Computed values

Compound & Symmetry & System & Theory & Remark & Result \\
\hline
CuHg$_{2}$GaTe$_{2}$S$_{2}$ & C2 & - & LDA & - & calculated band gap 0.0 eV \\
Cd$_{2}$CuInSe$_{4}$ & Cm & - & rev-vdW-DF2 & - & highest zone-centre vibration of the computed cell 196.7 cm⁻¹ \\
BaSrCa2Sb2O & I4mm & -3.6% biaxial strain in the (001) plane & rSCAN & - & volume 28 Å³/atom \\
Mg$_{4}$ZnO$_{5}$ & I4/mmm & - & rigid-ion Morse (force field) & without LO-TO splitting & highest zone-center phonon frequency 683 cm-1 \\
Ag$_{2}$ScBSe$_{4}$ & I-4 & - & GGA-PBEsol & - & calculated smallest direct gap 1.670 eV \\
WMoPt$_{4}$ & P4/mmm & - & OFR2 & - & formation energy -0.3 eV/atom \\
Co3Ni & Pm-3m & - & N12 & - & density of states within about 0.4 eV of the Fermi level 1.136 states/eV per atom; spin polarisation near the Fermi level -64.34 %; largest spin moment on one atom 1.601 μB \\
Sr$_{2}$RuGa & R3m & - & r²SCAN & - & phonon-limited resistivity at 300 K 24 μΩ cm \\
TiV$_{2}$MoO$_{6}$ & R3 & - & HSE & doubtful & largest spin moment on one atom 2.286 μB \\
Nb$_{2}$TiMo$_{2}$ & I4/mmm & - & PET-OMat-S (machine-learned potential) & - & formation energy 0.0 eV/atom \\
ScInSSe & R3m & - & GGA-PBEsol & - & shear modulus (Hill average) 24.71 GPa; Young's modulus (Hill average) 62.61 GPa; elastic constant C11 80.71 GPa; elastic constant C12 23.87 GPa; elastic constant C13 24.87 GPa; elastic constant C33 95.24 GPa \\
beta1-Cu3Al & Fm-3m & - & r²SCAN & without LO-TO splitting & highest zone-center phonon frequency 300 cm-1 \\